Crystal  System  Theory  Remark  Result
(100) silicon substrate, originally bare with buckled dimers in a p(2×2) pattern, that has taken up 5.1 × 10¹⁴ HF/cm²  recoil ejection of F from the surface, momentum imparted along the outward normal to the topmost atom, F, held to the surface by 1 F-Si bond, 1.18 nm² surface cell at 0 K  HSE06 on r2SCAN geometries  the same calculation in r2SCAN missed its lab check on differences between elements' cohesive energies  single-point removal energy of neutral F with no geometry optimization 6.09 eV
fluorinated monoclinic HfO2(-111), with 18.3 F per nm²  recoil ejection of F from the surface, kick along the outward normal to the F atom, which has 2 F-Hf bonds to the surface and lies 0.78 Å below the highest atom, 1.31 nm² cell at 0 K  r2SCAN+rVV10 on r2SCAN geometries  not checked against measurements  single-point removal energy of neutral F with no geometry optimization 7.34 eV
α-quartz SiO2(0001) with 9.7 geminal silanols per nm²  recoil ejection of H from the surface, momentum imparted along the outward normal to the topmost atom, H, held to the surface by 1 H-O bond, 1.44 nm² surface cell at 0 K  HSE06 on r2SCAN geometries  not checked against measurements  single-point removal energy of neutral H with no geometry optimization 5.75 eV
clean Si0.5Ge0.5(100) with the p(2×2) buckled-dimer reconstruction  recoil ejection of Si from the surface, kick 25° from the outward normal at a random open azimuth to the Si atom, which has 3 Si-Ge bonds to the surface and lies 0.88 Å below the highest atom, 1.22 nm² cell at 0 K  r2SCAN+rVV10 on r2SCAN geometries  not checked against measurements  single-point removal energy of neutral Si with no geometry optimization 6.10 eV
initially clean Cu(111) with 13.7 H atoms added per nm²  recoil ejection of Cu from the surface, kick along the outward normal to the Cu atom, which has 9 Cu-Cu and 3 Cu-H bonds to the surface and lies 0.79 Å below the highest atom, 0.66 nm² cell at 0 K  PBEsol on r2SCAN geometries  the same calculation in r2SCAN missed its lab check on differences between elements' cohesive energies  single-point removal energy of neutral Cu with no geometry optimization 5.52 eV
initially clean Mo(110) with 3.6 H atoms added per nm²  recoil ejection of Mo from the surface, kick along the outward normal to the Mo atom, which has 10 Mo-Mo and 1 Mo-H bonds to the surface and lies 1.07 Å below the highest atom, 0.84 nm² cell at 0 K  r2SCAN+rVV10 on r2SCAN geometries  the same calculation in r2SCAN missed its lab check on differences between elements' cohesive energies  single-point removal energy of neutral Mo with no geometry optimization 7.89 eV
WSe2 monolayer  recoil ejection of Se from the surface, Se knocked outward at 0° to the surface normal, no atom higher, 3 Se-W bonds to the substrate, 1.51 nm² supercell at 0 K  r²SCAN  not checked against measurements  single-point removal energy of neutral Se with no geometry optimization 5.82 eV
initially clean W(110) with 7.1 O atoms added per nm²  recoil ejection of O from the surface, O knocked outward at 0° to the surface normal, no atom higher, 3 O-W bonds to the substrate, 0.85 nm² supercell at 0 K  RPBE on r2SCAN geometries  the same calculation in r2SCAN missed its lab check on differences between elements' cohesive energies  single-point removal energy of neutral O with no geometry optimization 6.82 eV
fluorinated α-Al2O3(1-102), with 8.2 terminal F and 8.2 bridging F per nm²  recoil ejection of F from the surface, F bonded to 1 surface Al atom and 0.01 Å lower than the highest atom, initial velocity along the outward normal, 1.22 nm² supercell, T = 0 K  r²SCAN  not checked against measurements  single-point removal energy of neutral F with no geometry optimization 7.00 eV
NH2- and NH-containing a-Si3N4 in a rearranged atomic configuration  recoil ejection of Si(NH2) from the surface, Si(NH2) launched as a whole along the outward normal, its Si having 3 bonds to surface N and lying 2.25 Å below the outermost atom, 1.16 nm² surface cell, T = 0 K  r2SCAN+rVV10 on r2SCAN geometries  not checked against measurements; a learned potential made the glass  frozen-geometry removal energy E_rem of neutral Si(NH2) 12.45 eV
monolayer of MoS2, then modified (S replaced by O: 0.7 per nm²)  recoil ejection of O from the surface, kick along the outward normal to the O atom, which has 3 O-Mo bonds to the surface and lies 0.54 Å below the highest atom, 1.40 nm² cell at 0 K  r²SCAN  not checked against measurements  single-point removal energy of neutral O with no geometry optimization 7.03 eV
bare cubic TaN(100)  recoil ejection of N from the surface, N knocked outward at 0° to the surface normal, no atom higher, 5 N-Ta bonds to the substrate, 0.77 nm² supercell at 0 K  RPBE on r2SCAN geometries  not checked against measurements  single-point removal energy of neutral N with no geometry optimization 7.07 eV